h-boron nitride (P6₃/mmc), N_B–Mg_B pair, at the measured lattice, charge 0, spin 1/2, about C1 symmetry, nucleus: N with 1 N at 1.39 Å and 2 B at 1.45 to 1.47 Å, 1.39 Å from the atom with the most spin; HSE06; principal component of A(¹⁴N) with the smallest absolute value: -1.48 MHz; intermediate-magnitude principal value of the ¹⁴N hyperfine tensor: -1.77 MHz; A(¹⁴N) principal value (largest in magnitude): 10.6 MHz; core-polarization contribution to the ¹⁴N isotropic hyperfine coupling constant: -3.07 MHz
niobium (Im3̄m), substitutional P on the Nb site at the 1/2⟨111⟩ edge dislocation, b = 1/2⟨111⟩, line direction ⟨112⟩, slip plane (110), defect spacing of 8.0 Å along the line; PBEsol; bulk value of the shortest P bond length: 2.78 Å; net charge on the phosphorus atom from Löwdin population analysis, in the bulk: -0.24 e